Within r²SCAN, hexagonal YTa₇O₁₉ (P6̄c2) ((0001) plane strained biaxially by +1%) is found to have a strain normal to the (0001) plane of -0.543 %.